Simulation summary

r2SCAN with half a core hole gives an O atom (neighbours Ga at 1.82 Å (which has 5 O), Ga at 1.89 Å (5 O), Ga at 2.04 Å (5 O)) in a-In-Ga-O (cation ratio In:Ga = 1:2) (quenched structure 3, no defects, broadening of 1 eV, energy axis shifted so the ZnO peak matches experiment) (remark: such values missed their lab check; a learned potential made the glass) an onset of the O K-edge absorption (where the cross-section reaches 0.25 Mb) of 533.02 eV, a centroid of the O K-edge absorption (over 528 to 548 eV) of 539.35 eV, a peak energy of the O K-edge absorption (1st of 2 peaks) of 535.2 eV and a peak energy of the O K-edge absorption (2nd of 2 peaks) of 537.9 eV.